First-principles data

With r2SCAN, we obtain for Ba3Pd8Pt [R-3m] a real relative permittivity (n² − k²) at 633 nm of 0.70 and an imaginary dielectric function ε_2(633 nm) of 19.
With r2SCAN, we obtain for Hf2NiAs [P2_1/m] a real relative permittivity (n² − k²) at 633 nm of 3.7 and an imaginary dielectric function ε_2(633 nm) of 15.